Relaxed structures from a DFT study of interstitial In near the interface of amorphous Al2O3 on amorphous InGa3Zn2O8

They can include metastable forms and reference structures, such as a clean host or a free molecule. Learned potentials proposed many of the starting structures, and made any amorphous part.

A periodic cell (Al52Ga30In11O158Zn20, net moment 1 μB), relaxed in r2SCAN:
271
Lattice="11 0 0 0 11 0 0 0 25.3497" pbc="T T T"
O 7.856 9.403 0.198
Ga 8.348 4.021 0.28
O 0.245 9.907 0.276
In 2.489 3.934 0.491
Zn 3.532 0.677 0.678
O 5.572 7.217 0.712
Zn 7.542 0.341 0.794
Ga 9.556 9.107 0.938
Ga 5.505 5.261 0.995
Ga 3.409 7.381 1.007
O 5.721 3.214 1.223
O 3.654 5.508 1.174
O 8.925 5.553 1.199
O 1.484 7.744 1.185
In 10.975 6.206 1.268
O 8.951 2.891 1.61
O 2.935 2.279 1.675
Zn 10.893 2.858 1.709
O 3.254 10.085 1.703
O 0.306 0.976 1.761
Zn 1.397 9.72 1.911
O 8.942 10.572 2.137
O 6.215 0.361 2.216
O 0.797 4.452 2.297
O 9.853 7.835 2.326
Ga 6.003 2.116 2.632
O 5.984 5.536 2.814
Zn 8.287 6.455 2.818
O 3.904 7.834 2.787
O 7.22 8.039 3.079
Ga 10.241 0.381 3.192
Zn 8.69 3.704 3.307
Ga 5.596 7.312 3.356
Ga 3.821 9.851 3.432
Ga 2.801 2.015 3.466
In 7.25 10.041 3.519
O 0.355 9.847 3.608
O 0.914 6.71 3.822
O 7.263 2.486 3.924
O 4.614 2.559 3.871
Zn 4.758 4.596 3.93
Ga 10.697 8.083 3.967
O 2.847 0.336 4.109
Ga 1.246 4.803 4.071
O 9.983 1.92 4.249
O 8.713 5.279 4.325
Zn 2.755 7.134 4.322
O 5.377 9.749 4.401
O 1.727 2.947 4.581
O 3.075 5.22 4.671
O 8.697 10.722 4.896
O 2.912 8.906 5.04
Zn 1.587 10.359 5.132
Ga 8.291 1.561 5.199
O 5.138 7.219 5.174
Ga 5.454 2.457 5.574
O 5.885 4.263 5.629
O 10.036 8.015 5.647
O 0.5 4.711 5.816
Zn 10.694 2.91 5.867
Ga 4.575 8.847 5.982
O 6.624 1.124 6.052
In 7.805 5.009 6.225
Zn 4.8 5.857 6.425
O 8.729 2.893 6.493
In 2.422 3.878 6.544
Zn 10.741 6.336 6.595
O 4.016 2.424 6.742
In 9.14 9.609 6.687
O 0.558 10.309 6.706
O 4.519 10.446 6.998
O 7.103 9.176 7.19
O 0.945 2.455 7.431
Ga 6.304 10.815 7.353
O 9.188 5.77 7.508
O 1.327 7.058 7.481
O 6.328 6.004 7.65
Zn 1.557 0.605 7.73
O 3.641 5.092 7.758
O 4.222 8.041 7.785
Ga 0.858 8.755 7.779
O 8.875 0.284 8.049
Ga 4.446 1.916 8.453
In 8.043 2.226 8.475
O 10.122 8.912 8.517
O 6.135 1.164 8.674
Zn 2.893 6.713 8.692
Ga 3.871 9.777 8.688
In 6.211 7.829 8.758
O 3.15 0.737 8.913
Ga 5.468 4.829 8.948
O 2.041 9.516 8.914
O 7.142 4.001 9.138
Ga 0.38 2.722 9.208
Zn 8.797 5.119 9.253
O 9.662 3.224 9.524
O 5.497 9.689 9.634
O 0.254 0.876 9.747
O 4.527 3.291 9.665
Ga 9.619 10.887 9.743
O 1.64 3.949 9.797
O 4.882 6.31 9.949
Ga 9.523 7.91 9.938
O 7.793 7.348 10.006
Zn 1.896 0.019 10.357
O 10.063 6.226 10.406
Zn 6.337 0.214 10.539
O 8.234 0.959 10.553
O 2.131 6.931 10.611
Ga 3.101 3.344 10.808
O 9.844 9.464 11.023
In 0.782 5.4 11.139
O 3.015 9.807 11.315
O 2.485 1.759 11.537
In 9.158 2.554 11.622
Zn 7.913 6.272 11.715
Ga 4.483 6.355 11.739
Ga 2.232 8.288 11.881
O 5.343 1.039 12.01
O 0.038 3.472 11.969
O 3.546 4.679 12.031
O 8.304 4.439 12.174
O 6.135 6.822 12.423
Zn 3.7 0.191 12.472
Ga 1.105 1.554 12.792
O 10.318 1.084 12.88
O 3.551 7.467 12.949
Ga 9.904 9.067 12.854
O 8.565 7.786 12.996
O 0.689 8.31 13.017
Ga 6.196 1.883 13.35
O 0.64 5.615 13.28
O 2.002 0.066 13.489
Ga 6.793 8.202 13.492
O 8.04 2.095 13.599
O 6.027 3.688 13.669
Al 0.095 4.016 13.668
Zn 4.149 4.151 13.741
O 6.601 9.998 13.699
Al 7.878 4.048 13.836
O 1.311 2.822 14.089
Al 0.758 7.026 14.271
Ga 9.441 0.881 14.546
O 9.775 9.985 14.458
O 9.613 3.921 14.618
O 7.588 5.563 14.806
Al 3.81 7.486 14.764
O 4.271 5.698 15.015
O 5.529 1.347 15.059
O 5.843 7.594 15.067
O 3.447 9.278 15.071
Al 2.092 10.466 15.109
Al 6.489 10.825 15.215
O 2.165 6.788 15.252
O 10.415 7.248 15.361
O 3.36 3.43 15.492
Al 5.952 5.773 15.596
Al 8.833 6.495 15.739
O 8.069 0.389 15.818
Al 1.627 2.536 15.826
Al 2.628 5.144 15.891
O 2.423 0.943 16.019
Al 10.056 8.965 15.963
O 0.789 9.64 16.027
O 10.712 1.869 16.11
Al 4.873 2.683 16.132
O 0.944 4.291 16.128
O 8.353 8.212 16.096
Al 9.959 3.582 16.394
O 5.907 4.106 16.456
O 5.831 9.804 16.463
Al 6.667 8.208 16.705
Al 4.175 9.342 16.698
O 8.221 2.849 16.949
O 9.103 5.173 16.942
O 4.207 7.644 17.036
O 6.799 6.362 17.152
Al 7.419 4.399 17.344
Al 8.046 1.167 17.405
O 4.47 1.948 17.646
O 2.771 5.306 17.64
O 3.053 10.183 17.64
Al 1.317 9.587 17.742
O 1.754 2.536 17.767
Al 2.867 1.012 17.892
Al 0.096 1.684 18.093
O 10.342 9.033 18.056
O 9.528 0.599 18.226
O 10.459 3.43 18.207
Al 1.311 4.326 18.239
Al 3.045 6.972 18.166
O 1.567 7.926 18.213
O 6.641 0.603 18.309
O 6.95 8.544 18.436
O 1.056 0.186 18.514
O 0.232 5.717 18.584
Al 9.563 5.112 18.916
Al 7.348 6.84 18.913
Al 10.906 7.425 18.915
O 7.616 4.782 19.067
O 9.105 6.885 19.087
Al 5.263 1.575 19.22
Al 9.545 10.128 19.268
Al 6.474 10.067 19.357
O 3.522 0.945 19.654
O 4.836 9.358 19.668
O 3.563 6.817 19.823
O 0.49 1.915 20.137
In 9.12 2.307 20.116
O 1.937 4.267 20.055
O 6.05 6.453 20.063
O 6.007 2.949 20.18
O 8.06 10.045 20.197
Al 1.059 0.172 20.398
O 5.834 0.481 20.623
Al 6.194 4.733 20.557
O 0.311 7.507 20.639
O 2.182 9.766 20.556
O 9.812 4.657 20.671
Al 5 7.838 20.661
O 10.517 10.337 20.702
Al 3.867 10.476 20.673
Al 3.008 5.495 20.824
Al 1.35 3.033 21.201
O 4.433 4.623 21.412
Al 6.61 1.839 21.547
Al 0.161 5.851 21.505
Al 1.824 8.183 21.527
O 6.346 8.557 21.636
O 1.887 6.265 21.945
O 3.669 8.261 21.89
Al 7.673 9.585 21.877
O 7.23 4.965 22.062
O 1.06 0.458 22.199
O 2.725 2.479 22.236
O 8.26 2.455 22.247
Al 8.946 4.482 22.294
O 0.444 3.991 22.38
O 3.977 10.966 22.471
O 9.813 6.141 22.646
Al 10.703 10.206 22.552
Al 4.16 3.422 22.694
O 9.173 9.098 22.691
O 7.151 0.108 22.856
O 5.642 2.474 22.882
Al 2.525 0.847 23.02
O 0.893 8.87 23.012
O 5.011 6.412 23.422
Al 6.584 5.813 23.49
Al 9.288 7.531 23.547
Al 4.254 7.945 23.498
Al 8.453 1.286 23.574
Al 5.411 10.829 23.552
O 10.009 0.472 23.861
O 9.329 4.013 24.032
Al 0.1 3.972 24.094
O 7.626 7.142 24.051
O 5.429 9.169 24.153
O 4.05 3.515 24.449
O 2.922 8.056 24.635
O 2.104 0.551 24.666
Al 5.709 2.614 24.81
Al 1.1 8.416 24.777
O 5.11 0.887 24.917
O 7.535 1.905 24.936
O 6.659 4.619 24.859
O 0.972 5.186 24.996
O 10.328 7.711 24.963
O 0.502 2.587 25.081
Al 6.628 8.235 25.089
Al 0.41 0.754 25.245

A periodic cell (Al52Ga30In11O158Zn20, charge +3), relaxed in r2SCAN:
271
Lattice="11 0 0 0 11 0 0 0 25.3497" pbc="T T T"
O 7.927 9.367 0.179
O 0.297 9.928 0.321
Ga 8.311 4.027 0.371
In 2.526 3.94 0.474
Zn 7.607 0.308 0.685
O 5.697 7.103 0.723
Zn 3.62 0.692 0.768
Ga 9.621 9.115 0.945
Ga 5.536 5.211 1.004
Ga 3.419 7.351 1.03
O 9.002 5.563 1.102
O 5.914 3.203 1.224
O 3.685 5.489 1.191
In 0.044 6.221 1.235
O 1.525 7.768 1.209
O 9.036 2.873 1.577
O 3.024 2.315 1.678
Zn 10.967 2.902 1.714
O 3.326 10.049 1.686
O 0.383 1.034 1.792
Zn 1.471 9.716 1.951
O 6.287 0.328 2.127
O 9.007 10.585 2.108
O 0.881 4.482 2.247
O 9.902 7.809 2.29
Ga 6.059 2.058 2.631
O 6.032 5.474 2.824
Zn 8.352 6.404 2.799
O 3.979 7.806 2.768
O 7.284 7.998 3.034
Ga 10.29 0.384 3.193
Ga 5.665 7.258 3.33
Zn 8.767 3.575 3.354
Ga 3.889 9.819 3.423
In 7.308 10.01 3.449
Ga 2.844 2.002 3.461
O 0.389 9.843 3.6
O 0.98 6.707 3.795
O 7.318 2.387 3.916
O 4.67 2.499 3.857
Zn 4.806 4.544 3.94
Ga 10.748 8.066 3.936
Ga 1.301 4.806 4.045
O 2.878 0.308 4.056
O 9.996 1.907 4.256
O 8.744 5.205 4.279
Zn 2.821 7.117 4.328
O 5.456 9.75 4.37
O 1.757 2.946 4.538
O 3.126 5.2 4.664
O 8.722 10.674 4.881
O 2.998 8.893 5.007
O 5.211 7.189 5.147
Zn 1.662 10.331 5.123
Ga 8.3 1.486 5.233
Ga 5.457 2.382 5.586
O 5.901 4.186 5.626
O 10.026 7.96 5.578
O 0.52 4.699 5.77
Zn 10.664 2.945 5.877
Ga 4.68 8.829 5.953
O 6.646 1.085 6.104
In 7.794 4.976 6.18
Zn 4.797 5.839 6.4
O 8.733 2.842 6.497
In 2.424 3.854 6.51
Zn 10.75 6.313 6.575
In 9.089 9.507 6.646
O 3.984 2.373 6.705
O 0.605 10.271 6.67
O 4.535 10.418 6.971
O 7.051 9.097 7.135
O 0.928 2.467 7.413
O 9.195 5.699 7.447
O 1.382 7.012 7.394
Ga 6.316 10.761 7.42
O 6.325 5.93 7.618
Zn 1.49 0.61 7.692
O 3.646 5.041 7.725
O 4.239 7.995 7.733
Ga 0.889 8.704 7.715
O 8.765 0.186 8.042
O 10.124 8.742 8.34
Ga 4.376 1.866 8.424
In 7.986 2.196 8.454
Ga 3.848 9.725 8.628
O 6.073 1.157 8.675
Zn 2.9 6.673 8.66
In 6.178 7.757 8.735
O 3.085 0.668 8.853
Ga 5.433 4.764 8.924
O 2.045 9.375 8.937
Ga 0.349 2.703 9.191
O 7.111 3.957 9.16
Zn 8.747 5.128 9.214
O 9.629 3.203 9.481
O 0.206 0.828 9.648
O 4.459 3.234 9.643
O 5.501 9.677 9.563
O 1.602 3.898 9.818
Ga 9.52 7.813 9.779
Ga 9.524 10.935 9.752
O 4.875 6.257 9.901
O 7.807 7.178 9.886
O 10.16 6.189 10.281
Zn 1.844 10.943 10.294
Zn 6.227 0.239 10.534
O 8.141 1.004 10.508
O 2.285 6.828 10.678
Ga 3.06 3.268 10.823
O 9.759 9.404 10.837
In 0.777 5.335 11.174
O 2.977 9.788 11.313
O 2.358 1.691 11.497
In 9.059 2.67 11.55
Zn 7.68 6.274 11.672
Ga 4.269 6.381 11.652
Ga 2.194 8.28 11.885
O 5.188 1.038 11.994
O 10.945 3.461 12.046
O 3.505 4.621 12.021
O 8.161 4.482 12.179
O 5.94 6.919 12.341
Zn 3.528 0.202 12.495
O 10.131 1.012 12.614
Ga 9.809 8.916 12.627
Ga 0.915 1.497 12.706
O 8.386 7.789 12.842
O 0.577 8.22 12.884
O 3.43 7.444 13.019
Ga 6.018 1.94 13.303
O 0.674 5.534 13.266
O 7.868 2.045 13.437
Ga 6.656 8.236 13.458
O 1.799 10.991 13.46
O 5.958 3.719 13.769
Al 0.077 3.982 13.828
Zn 4.111 4.311 13.77
O 6.635 10.062 13.752
Al 7.805 4.117 13.869
Ga 9.014 0.688 14.079
O 1.168 2.619 14.082
Al 0.696 6.975 14.194
O 9.654 9.946 14.158
O 9.473 3.849 14.64
Al 3.725 7.501 14.831
O 7.538 5.601 14.865
O 5.428 1.381 15.027
O 4.217 5.73 15.138
O 10.264 7.26 15.138
O 5.777 7.665 15.07
O 3.298 9.321 15.094
Al 1.912 10.474 15.108
O 2.053 6.819 15.264
Al 6.386 10.89 15.256
O 3.228 3.457 15.476
Al 9.947 8.966 15.598
Al 5.939 5.79 15.717
O 8.054 0.441 15.779
Al 1.515 2.539 15.812
O 0.793 4.319 15.785
Al 2.456 5.16 15.886
Al 8.747 6.512 15.872
O 2.268 0.922 16.053
Al 4.73 2.699 16.085
O 8.357 8.332 16.104
O 0.545 9.688 16.066
O 10.682 2.007 16.347
Al 9.946 3.736 16.431
O 5.71 9.872 16.508
O 5.758 4.105 16.577
Al 6.653 8.32 16.677
Al 4.037 9.383 16.705
O 9.426 5.377 17.045
O 4.052 7.675 17.01
O 6.826 6.551 17.12
O 8.184 2.955 17.188
Al 8.113 1.231 17.366
O 4.398 1.798 17.537
O 2.452 5.375 17.652
O 2.891 10.142 17.712
O 1.788 2.655 17.782
Al 1.099 9.617 17.809
Al 2.774 0.997 17.873
Al 6.886 3.903 17.909
Al 0.139 1.846 18.063
Al 2.9 7.024 18.155
O 1.368 7.893 18.217
O 6.707 0.682 18.289
O 10.563 3.604 18.331
O 7.022 8.666 18.424
O 10.357 9.218 18.481
O 0.984 0.307 18.554
O 9.426 0.951 18.644
Al 1.351 4.309 18.596
Al 9.524 5.118 18.948
Al 7.38 6.912 18.853
O 7.646 4.998 19.043
Al 5.184 1.704 19.134
O 9.143 6.93 19.218
Al 10.842 7.566 19.18
Al 6.52 10.162 19.269
O 5.942 3.32 19.371
O 0.271 5.683 19.515
Al 9.493 10.29 19.509
O 3.416 1.041 19.672
O 3.575 6.915 19.767
O 4.941 9.505 19.785
O 6.033 6.537 19.969
O 2.3 4.207 20.131
O 0.651 2.092 20.206
O 7.964 10.183 20.347
Al 1.174 0.307 20.432
In 9.591 2.136 20.44
Al 6.238 4.84 20.468
O 5.752 0.799 20.573
O 9.391 4.143 20.617
O 2.224 9.868 20.604
Al 5.062 7.91 20.658
Al 3.901 10.62 20.703
Al 3.198 5.584 20.831
O 0.342 7.826 20.856
O 10.448 10.8 20.875
Al 1.607 3.103 21.305
O 4.605 4.639 21.385
Al 0.377 6.041 21.391
Al 1.924 8.347 21.617
O 6.437 8.331 21.732
Al 6.636 1.358 21.948
O 2.038 6.373 21.908
O 3.759 8.301 21.928
O 8.351 1.864 22.031
O 7.242 4.983 22.038
Al 7.633 9.502 21.985
O 1.183 0.638 22.233
Al 8.961 4.675 22.206
O 0.54 4.138 22.252
O 2.895 2.582 22.391
O 9.883 6.172 22.476
O 4.013 10.994 22.517
O 9.239 9.175 22.709
Al 10.768 10.361 22.658
Al 4.346 3.543 22.764
O 5.814 2.568 22.889
O 6.846 10.867 22.873
Al 2.63 0.936 23.116
O 1.008 9.068 23.091
Al 6.612 5.827 23.479
O 4.984 6.264 23.459
Al 9.37 7.571 23.491
Al 4.277 7.82 23.526
Al 8.944 1.865 23.72
Al 5.3 10.652 23.717
O 9.381 3.704 23.767
O 10.171 0.617 23.953
Al 0.209 3.999 23.983
O 7.715 7.119 24.013
O 5.402 9.017 24.281
O 4.196 3.551 24.517
O 2.935 7.963 24.636
O 2.202 0.57 24.739
Al 5.808 2.598 24.818
O 6.762 4.607 24.819
Al 1.159 8.46 24.804
O 5.157 0.89 24.937
O 7.631 1.916 24.861
O 0.999 5.218 24.925
O 10.423 7.709 24.895
O 0.595 2.639 25.033
Al 6.719 8.16 25.136
Al 0.527 0.782 25.321

A periodic cell (Al52Ga30In11O158Zn20, charge +2, net moment 1 μB), relaxed in r2SCAN:
271
Lattice="11 0 0 0 11 0 0 0 25.3497" pbc="T T T"
O 7.883 9.352 0.234
Ga 8.334 4.053 0.32
O 0.333 9.927 0.348
In 2.539 3.91 0.443
Zn 7.541 0.296 0.635
Zn 3.625 0.69 0.731
O 5.62 7.123 0.746
Ga 5.533 5.204 1
Ga 3.431 7.326 1.034
Ga 9.61 9.123 0.98
O 8.982 5.583 1.121
O 5.837 3.197 1.194
O 3.68 5.454 1.2
O 1.531 7.749 1.25
In 0.035 6.223 1.308
O 9.014 2.906 1.573
O 3.011 2.303 1.677
Zn 10.949 2.898 1.73
O 3.328 10.079 1.712
O 0.39 1.034 1.812
Zn 1.482 9.693 1.968
O 6.274 0.341 2.132
O 9.003 10.593 2.118
O 0.828 4.479 2.317
O 9.885 7.823 2.358
Ga 6.046 2.078 2.61
O 6.028 5.478 2.822
Zn 8.341 6.429 2.807
O 3.957 7.808 2.786
O 7.257 8.01 3.043
Ga 10.295 0.386 3.192
Zn 8.734 3.627 3.325
Ga 5.645 7.261 3.332
Ga 3.889 9.845 3.441
In 7.299 10.023 3.438
Ga 2.832 2.009 3.459
O 0.395 9.852 3.626
O 7.304 2.416 3.903
O 4.661 2.519 3.854
Zn 4.784 4.557 3.927
O 0.963 6.715 3.852
Ga 10.745 8.086 3.981
O 2.891 0.331 4.097
Ga 1.289 4.809 4.084
O 9.998 1.907 4.261
O 8.736 5.231 4.294
Zn 2.808 7.129 4.328
O 5.452 9.769 4.394
O 1.764 2.946 4.571
O 3.12 5.212 4.685
O 8.698 10.687 4.886
O 2.985 8.905 5.022
Zn 1.66 10.357 5.142
Ga 8.301 1.512 5.208
O 5.207 7.203 5.157
Ga 5.455 2.412 5.575
O 5.896 4.213 5.623
O 10.039 7.984 5.632
O 0.523 4.696 5.814
Zn 10.679 2.927 5.879
Ga 4.656 8.835 5.964
O 6.646 1.12 6.097
In 7.794 4.989 6.189
Zn 4.792 5.846 6.399
O 8.733 2.863 6.485
In 2.431 3.847 6.535
Zn 10.753 6.316 6.599
O 4.009 2.389 6.731
In 9.1 9.547 6.656
O 0.6 10.291 6.685
O 4.521 10.43 6.986
O 7.065 9.133 7.168
O 0.939 2.462 7.431
O 1.361 7.032 7.442
Ga 6.302 10.787 7.377
O 9.185 5.725 7.463
O 6.32 5.955 7.626
Zn 1.502 0.604 7.741
O 3.647 5.057 7.737
O 4.229 8.012 7.748
Ga 0.88 8.729 7.738
O 8.824 0.229 8.023
Ga 4.406 1.879 8.449
In 8 2.197 8.438
O 10.121 8.818 8.396
O 6.096 1.143 8.68
Zn 2.898 6.684 8.68
In 6.18 7.779 8.746
Ga 3.85 9.744 8.655
O 3.109 0.698 8.899
Ga 5.436 4.785 8.921
O 2.038 9.438 8.936
O 7.113 3.961 9.14
Ga 0.36 2.724 9.206
Zn 8.751 5.127 9.221
O 9.628 3.203 9.474
O 5.479 9.657 9.611
O 0.229 0.849 9.666
O 4.481 3.257 9.656
Ga 9.571 10.903 9.725
O 1.614 3.933 9.811
Ga 9.527 7.837 9.815
O 4.861 6.275 9.907
O 7.812 7.215 9.897
O 10.136 6.195 10.308
Zn 1.854 10.991 10.346
Zn 6.262 0.204 10.54
O 8.176 0.957 10.501
O 2.216 6.872 10.656
Ga 3.072 3.311 10.822
O 9.812 9.413 10.882
In 0.788 5.38 11.182
O 2.958 9.812 11.345
O 2.384 1.755 11.547
In 9.067 2.616 11.533
Zn 7.784 6.272 11.68
Ga 4.372 6.38 11.685
Ga 2.212 8.278 11.9
O 5.207 1.045 11.96
O 10.961 3.467 11.968
O 3.509 4.665 12.023
O 8.253 4.471 12.175
O 6.035 6.897 12.335
Zn 3.568 0.215 12.513
O 10.205 1.068 12.681
Ga 9.873 8.927 12.677
Ga 0.986 1.575 12.804
O 8.463 7.777 12.86
O 3.507 7.465 12.979
O 0.631 8.224 12.951
Ga 6.044 1.94 13.269
O 0.561 5.557 13.308
O 7.892 2.023 13.4
O 1.861 0.077 13.504
Ga 6.727 8.228 13.459
O 5.987 3.729 13.681
Al 10.936 3.984 13.685
O 6.654 10.061 13.67
Al 7.806 4.122 13.847
Zn 4.123 4.276 13.762
Ga 9.067 0.699 14.11
O 1.113 2.786 14.162
O 9.7 9.95 14.198
Al 0.705 6.978 14.275
O 9.466 3.801 14.65
O 7.551 5.629 14.797
Al 3.791 7.519 14.793
O 5.453 1.384 14.984
O 5.799 7.674 15.033
O 4.285 5.742 15.09
O 3.315 9.325 15.073
Al 1.948 10.515 15.143
O 2.132 6.799 15.241
Al 6.416 10.884 15.182
O 10.3 7.279 15.253
O 3.289 3.461 15.436
O 8.066 0.412 15.734
Al 5.98 5.778 15.697
Al 9.962 8.996 15.69
Al 1.487 2.59 15.903
Al 2.623 5.178 15.924
Al 8.719 6.53 15.875
O 2.277 0.981 16.061
Al 4.765 2.689 16.078
O 8.325 8.352 16.077
O 0.596 9.715 16.062
O 0.977 4.364 16.239
O 10.704 2.006 16.373
O 5.734 9.892 16.424
Al 9.776 3.6 16.489
O 5.815 4.101 16.529
Al 6.612 8.323 16.675
Al 4.076 9.427 16.675
O 9.273 5.263 16.952
O 4.199 7.736 17.034
O 8.112 2.841 17.114
O 6.859 6.538 17.098
Al 8.098 1.117 17.367
O 4.405 1.832 17.532
O 2.831 5.383 17.668
O 2.947 10.201 17.672
Al 1.165 9.644 17.807
Al 2.791 1.029 17.91
O 1.761 2.62 17.878
Al 6.916 3.884 17.9
O 6.658 0.618 18.235
Al 0.099 1.797 18.157
Al 3.047 7.059 18.177
O 1.547 7.974 18.212
Al 1.373 4.424 18.251
O 10.338 3.486 18.376
O 6.95 8.67 18.41
O 10.406 9.167 18.37
O 9.437 0.767 18.519
O 1.021 0.284 18.596
O 0.295 5.773 18.729
Al 9.576 5.226 18.813
Al 7.382 6.936 18.84
Al 10.929 7.506 19.013
Al 5.221 1.673 19.126
O 7.718 4.924 19.086
O 9.136 6.992 19.079
O 5.899 3.34 19.321
Al 6.501 10.174 19.322
Al 9.496 10.198 19.464
O 3.515 0.993 19.665
O 3.586 6.911 19.84
O 4.939 9.476 19.854
O 6.052 6.516 19.954
O 2.026 4.307 20.071
In 9.274 2.539 20.166
O 0.428 2.004 20.25
O 7.972 10.056 20.335
Al 6.218 4.814 20.441
Al 1.012 0.226 20.472
O 5.912 0.808 20.533
O 2.142 9.806 20.596
O 9.837 4.754 20.706
O 0.33 7.555 20.748
Al 5.045 7.865 20.699
Al 3.792 10.527 20.691
Al 3.099 5.536 20.806
O 10.457 10.474 20.876
Al 1.459 3.085 21.21
O 4.544 4.601 21.334
Al 0.279 5.881 21.523
Al 1.851 8.23 21.591
O 6.41 8.264 21.798
Al 6.744 1.377 21.925
O 3.698 8.297 21.942
O 7.264 4.973 22.024
O 1.99 6.297 21.96
Al 7.616 9.453 21.983
O 8.43 1.932 22.081
O 2.82 2.523 22.242
O 1.102 0.536 22.261
Al 8.995 4.761 22.26
O 0.564 4.069 22.372
O 3.981 10.99 22.478
Al 4.284 3.444 22.666
Al 10.712 10.285 22.67
O 5.798 2.541 22.842
O 9.935 6.173 22.783
O 9.178 9.141 22.802
O 6.856 10.856 22.846
Al 2.573 0.917 23.058
O 0.921 8.935 23.083
Al 6.58 5.827 23.458
O 4.955 6.271 23.46
Al 4.24 7.825 23.526
Al 9.322 7.584 23.638
Al 8.977 1.867 23.744
Al 5.29 10.664 23.655
O 9.364 3.739 23.858
O 10.158 0.581 24.017
Al 0.19 4.014 24.065
O 7.658 7.106 24.079
O 5.36 9.039 24.278
O 4.136 3.486 24.429
O 2.204 0.599 24.713
O 2.915 7.959 24.662
Al 5.794 2.598 24.769
O 6.73 4.608 24.815
Al 1.141 8.436 24.828
O 5.174 0.874 24.916
O 7.621 1.924 24.857
O 0.993 5.223 25.007
O 10.372 7.751 25.033
O 0.583 2.638 25.086
Al 6.654 8.174 25.151
Al 0.53 0.771 25.328
